ZnCoBaP in P4/nmm, no. 129 was studied in r2SCAN+rVV10, where its absorption of a small sphere in water (400 to 700 nm) equals 25 μm²/μm³ and its absorption of a small sphere in water (700 to 1350 nm) equals 6.0 μm²/μm³. Within r2SCAN+rVV10, La2SrAs3 in P-3m1, no. 164 is found to have an absorption of a small sphere in water (400 to 700 nm) of 14 μm²/μm³ and an absorption of a small sphere in water (700 to 1350 nm) of 14 μm²/μm³. Within r²SCAN, Ga3In2Zn2 in C2/m, no. 12 is found to have an absorption of a small sphere in water (400 to 700 nm) of 3.6 μm²/μm³ and an absorption of a small sphere in water (700 to 1350 nm) of 1.0 μm²/μm³. Within r²SCAN, Y2Li2Ge3 in Cmcm, no. 63 is found to have an absorption of a small sphere in water (400 to 700 nm) of 12 μm²/μm³ and an absorption of a small sphere in water (700 to 1350 nm) of 6.0 μm²/μm³.